r2SCAN+rVV10//rev-vdW-DF2 predicts that HCO on Ir(111) with 2.9 preadsorbed PF<sub>3</sub> per nm² (1.03 nm² cell) (remark: the same calculation in rev-vdW-DF2 missed its lab check on clean surfaces) has a formation energy E<sub>f</sub> with respect to gaseous CH<sub>4</sub>, H<sub>2</sub>O and H<sub>2</sub> of 1.22 eV and a ΔE<sub>ads</sub> relative to the clean surface (positive = weaker adsorption) of 0.03 eV.